When a two-dimensional structure of monoclinic MgGe₂I₆ (#12) (1-layer) is calculated with rSCAN, the ionization potential is 6.02 eV. We ran WC on I replacing Se (I_{Se}) in trigonal Sc₂Se (#164) (substitution level 1/9) and found that its DOS within ~0.4 eV of EF is 1.169 states/eV per atom. We ran r2SCAN on the (101̄0) facet of trigonal Mo₂PtC (#164) (7.5 Å thick layer) and found that its DOS within ~0.2 eV of EF is 0.614 states/eV per atom. When orthorhombic La₆In₂GaGe (#22) is calculated with r2SCAN, the enthalpy of formation is -0.63 eV per atom.